At the r²SCAN+DMFT at 600 K, paramagnetic level, Cu2V6O15 (space group P-1) shows a DMFT local moment μ_loc (instantaneous) of 1.577 μB, a long-time local moment from DMFT of 0.59 μB and a DMFT-calculated electronic gap of the paramagnet of 0.0 eV.
According to r²SCAN, Ca2BN2F (space group Pnma) has a mass per unit volume of 2.76 g/cm3, a formation energy with respect to competing phases of -20 meV/atom and an E_coh per atom of 5.57 eV/atom. As measured, it has a density of 2.745 g/cm³ (orthorhombic, from X-ray cell).